Simulation summary

1. SnNiZr half-Heusler: r²SCAN + SOC (remark: The undoped crystal's own electrons and holes change the coefficient by 10 μV/K or more up to 10¹⁸ per cm³ at 600 K and up to 10²⁰ at 900 K, and the second set's often at heavier doping and lower temperature too. Those values, of which some even have their sign reversed, hang on the gap, and on giving electrons and holes the same relaxation time. HSE06 gives these bands a gap of 0.58 eV) undoped electrical conductivity over relaxation time at 300 K 4.7e-05 ×10¹⁸ per Ω m s, undoped electrical conductivity over relaxation time at 600 K 0.047 ×10¹⁸ per Ω m s, undoped electrical conductivity over relaxation time at 900 K 0.60 ×10¹⁸ per Ω m s
2. TbS2 in P21/c: r²SCAN + SOC (remark: The undoped crystal's own electrons and holes change the coefficient by 10 μV/K or more up to 10¹⁸ per cm³ at 600 K and up to 10¹⁹ at 900 K, and the second set's often at heavier doping and lower temperature too. Those values hang on the gap, and on giving electrons and holes the same relaxation time. r2SCAN usually makes a gap too narrow. In the DFT code and without spin-orbit coupling, HSE06 gives these bands a gap of 1.06 eV) intrinsic conductivity normalised by the scattering time τ along the axis of highest σ at 600 K 0.027 ×10¹⁸ per Ω m s, intrinsic conductivity normalised by the scattering time τ along the axis of highest σ at 900 K 0.36 ×10¹⁸ per Ω m s, undoped electrical conductivity over relaxation time along the second principal axis at 600 K 0.018 ×10¹⁸ per Ω m s, undoped electrical conductivity over relaxation time along the second principal axis at 900 K 0.24 ×10¹⁸ per Ω m s, undoped electrical conductivity normalised by relaxation time τ (third principal axis, 600 K) 0.0056 ×10¹⁸ per Ω m s, undoped electrical conductivity normalised by relaxation time τ (third principal axis, 900 K) 0.075 ×10¹⁸ per Ω m s
3. BaLaAuSe2S in Cmcm: r²SCAN + SOC undoped electrical conductivity over relaxation time at 900 K 0.00015 ×10¹⁸ per Ω m s
4. Cd4Te3Se in R3m: r²SCAN + SOC (remark: The undoped crystal's own electrons and holes change the coefficient by 10 μV/K or more up to 10¹⁹ per cm³ at 900 K, and the second set's often at heavier doping and lower temperature too. Those values hang on the gap, and on giving electrons and holes the same relaxation time. r2SCAN usually makes a gap too narrow. HSE06 gives these bands a gap of 0.91 eV) undoped electrical conductivity over relaxation time along the a axis at 300 K 1.7e-05 ×10¹⁸ per Ω m s, undoped electrical conductivity over relaxation time along the a axis at 600 K 0.011 ×10¹⁸ per Ω m s, undoped electrical conductivity over relaxation time along the a axis at 900 K 0.12 ×10¹⁸ per Ω m s, undoped electrical conductivity over relaxation time along the c axis at 300 K 1.3e-05 ×10¹⁸ per Ω m s, undoped electrical conductivity over relaxation time along the c axis at 600 K 0.0087 ×10¹⁸ per Ω m s, undoped electrical conductivity over relaxation time along the c axis at 900 K 0.096 ×10¹⁸ per Ω m s
5. D022 Al3Ta: r²SCAN + SOC (remark: The undoped crystal's own electrons and holes change the coefficient by 10 μV/K or more up to 10²¹ per cm³ at 300 K, up to 10²¹ at 600 K and up to 10²¹ at 900 K, and the second set's often at heavier doping and lower temperature too. Those values, of which some even have their sign reversed, hang on the overlap, and on giving electrons and holes the same relaxation time. HSE06 gives these bands no gap) undoped electrical conductivity over relaxation time at 300 K 50 ×10¹⁸ per Ω m s, undoped electrical conductivity over relaxation time at 600 K 59 ×10¹⁸ per Ω m s, undoped electrical conductivity over relaxation time at 900 K 69 ×10¹⁸ per Ω m s
6. AuBaSb in P63/mmc: r²SCAN + SOC (remark: The undoped crystal's own electrons and holes change the coefficient by 10 μV/K or more up to 10²⁰ per cm³ at 300 K, up to 10²⁰ at 600 K and up to 10²⁰ at 900 K, and the second set's often at heavier doping and lower temperature too. Those values, of which some even have their sign reversed, hang on the overlap, and on giving electrons and holes the same relaxation time. r2SCAN can close a real gap) undoped electrical conductivity over relaxation time along the a axis at 300 K 22 ×10¹⁸ per Ω m s, undoped electrical conductivity over relaxation time along the a axis at 600 K 26 ×10¹⁸ per Ω m s, undoped electrical conductivity over relaxation time along the a axis at 900 K 31 ×10¹⁸ per Ω m s, undoped electrical conductivity over relaxation time along the c axis at 300 K 1.6 ×10¹⁸ per Ω m s, undoped electrical conductivity over relaxation time along the c axis at 600 K 2.1 ×10¹⁸ per Ω m s, undoped electrical conductivity over relaxation time along the c axis at 900 K 2.9 ×10¹⁸ per Ω m s
7. SnTeSe4 in P2/m: r²SCAN + SOC (remark: The undoped crystal's own electrons and holes change the coefficient by 10 μV/K or more up to 10²⁰ per cm³ at 300 K, up to 10²⁰ at 600 K and up to 10²¹ at 900 K, and the second set's often at heavier doping and lower temperature too. Those values hang on the overlap, and on giving electrons and holes the same relaxation time. r2SCAN can close a real gap. HSE06 gives these bands a gap of 0.22 eV) intrinsic conductivity normalised by the scattering time τ along the axis of highest σ at 300 K 3.9 ×10¹⁸ per Ω m s, intrinsic conductivity normalised by the scattering time τ along the axis of highest σ at 600 K 7.5 ×10¹⁸ per Ω m s, intrinsic conductivity normalised by the scattering time τ along the axis of highest σ at 900 K 12 ×10¹⁸ per Ω m s, undoped electrical conductivity over relaxation time along the second principal axis at 300 K 2.5 ×10¹⁸ per Ω m s, undoped electrical conductivity over relaxation time along the second principal axis at 600 K 6.1 ×10¹⁸ per Ω m s, undoped electrical conductivity over relaxation time along the second principal axis at 900 K 11 ×10¹⁸ per Ω m s
8. CuBiCaS3 in P21/m: r²SCAN + SOC (remark: The undoped crystal's own electrons and holes change the coefficient by 10 μV/K or more up to 10¹⁹ per cm³ at 600 K and up to 10²⁰ at 900 K, and the second set's often at heavier doping and lower temperature too. Those values, of which some even have their sign reversed, hang on the gap, and on giving electrons and holes the same relaxation time. r2SCAN usually makes a gap too narrow. HSE06 gives these bands a gap of 1.22 eV) intrinsic conductivity normalised by the scattering time τ along the axis of highest σ at 300 K 0.00019 ×10¹⁸ per Ω m s, intrinsic conductivity normalised by the scattering time τ along the axis of highest σ at 600 K 0.10 ×10¹⁸ per Ω m s, intrinsic conductivity normalised by the scattering time τ along the axis of highest σ at 900 K 0.89 ×10¹⁸ per Ω m s, undoped electrical conductivity over relaxation time along the second principal axis at 300 K 4.3e-05 ×10¹⁸ per Ω m s, undoped electrical conductivity over relaxation time along the second principal axis at 600 K 0.021 ×10¹⁸ per Ω m s, undoped electrical conductivity over relaxation time along the second principal axis at 900 K 0.17 ×10¹⁸ per Ω m s
9. InGa3As4 in P-43m: r²SCAN + SOC (remark: The undoped crystal's own electrons and holes change the coefficient by 10 μV/K or more up to 10¹⁸ per cm³ at 600 K and up to 10¹⁹ at 900 K, and the second set's often at heavier doping and lower temperature too. Those values hang on the gap, and on giving electrons and holes the same relaxation time. r2SCAN usually makes a gap too narrow. HSE06 gives these bands a gap of 0.89 eV) undoped electrical conductivity over relaxation time at 300 K 4e-05 ×10¹⁸ per Ω m s, undoped electrical conductivity over relaxation time at 600 K 0.019 ×10¹⁸ per Ω m s, undoped electrical conductivity over relaxation time at 900 K 0.18 ×10¹⁸ per Ω m s
10. Ga2CuAsS2 in I-4m2: r²SCAN + SOC (remark: The undoped crystal's own electrons and holes change the coefficient by 10 μV/K or more up to 10¹⁹ per cm³ at 600 K and up to 10¹⁹ at 900 K, and the second set's often at heavier doping and lower temperature too. Those values, of which some even have their sign reversed, hang on the gap, and on giving electrons and holes the same relaxation time. r2SCAN usually makes a gap too narrow. HSE06 gives these bands a gap of 1.14 eV) undoped electrical conductivity over relaxation time at 300 K 0.00080 ×10¹⁸ per Ω m s, undoped electrical conductivity over relaxation time at 600 K 0.10 ×10¹⁸ per Ω m s, undoped electrical conductivity over relaxation time at 900 K 0.64 ×10¹⁸ per Ω m s
11. NbOI3 in C2: HSE06 + SOC undoped electrical conductivity over relaxation time at 900 K 0.0021 ×10¹⁸ per Ω m s
12. AgRhGeS4 in Imma: r²SCAN + SOC (remark: The undoped crystal's own electrons and holes change the coefficient by 10 μV/K or more up to 10¹⁹ per cm³ at 900 K, and the second set's often at heavier doping and lower temperature too. Those values hang on the gap, and on giving electrons and holes the same relaxation time. r2SCAN usually makes a gap too narrow. HSE06 gives these bands a gap of 1.52 eV) undoped electrical conductivity over relaxation time at 600 K 0.00053 ×10¹⁸ per Ω m s, undoped electrical conductivity over relaxation time at 900 K 0.030 ×10¹⁸ per Ω m s
13. Al2SiTe in I-42d: r²SCAN + SOC (remark: The undoped crystal's own electrons and holes change the coefficient by 10 μV/K or more up to 10¹⁸ per cm³ at 900 K, and the second set's often at heavier doping and lower temperature too. Those values hang on the gap, and on giving electrons and holes the same relaxation time. r2SCAN usually makes a gap too narrow. HSE06 gives these bands a gap of 1.45 eV) undoped electrical conductivity over relaxation time at 600 K 8e-05 ×10¹⁸ per Ω m s, undoped electrical conductivity over relaxation time at 900 K 0.0072 ×10¹⁸ per Ω m s
14. BaMgSi in Pnma: HSE06 + SOC undoped electrical conductivity over relaxation time at 300 K 0.0026 ×10¹⁸ per Ω m s, undoped electrical conductivity over relaxation time at 600 K 0.26 ×10¹⁸ per Ω m s, undoped electrical conductivity over relaxation time at 900 K 1.5 ×10¹⁸ per Ω m s
15. Rb2TeSe2 in Cmc21: HSE06 + SOC undoped electrical conductivity over relaxation time at 900 K 0.0020 ×10¹⁸ per Ω m s
16. wurtzite CdO: HSE06 + SOC undoped electrical conductivity over relaxation time along the a axis at 600 K 0.00014 ×10¹⁸ per Ω m s, undoped electrical conductivity over relaxation time along the a axis at 900 K 0.0096 ×10¹⁸ per Ω m s, undoped electrical conductivity over relaxation time along the c axis at 600 K 0.00012 ×10¹⁸ per Ω m s, undoped electrical conductivity over relaxation time along the c axis at 900 K 0.0084 ×10¹⁸ per Ω m s